Compound, Method, Result
gaseous AsMe2(OMe), PBE0-D3(BJ), shortest As-C distance (centre to ligand) 1.947 Å; longest As-C distance (centre to ligand) 1.960 Å; As-O distance (centre to ligand) 1.807 Å; intrinsic atomic orbital charge on the central As 0.80 e; Bader charge on the central As 1.20 e
gaseous AsMe2Et, PBE0-D3(BJ), shortest As-C distance (centre to ligand) 1.963 Å; longest As-C distance (centre to ligand) 1.972 Å; intrinsic atomic orbital charge on the central As 0.54 e; Bader charge on the central As 0.89 e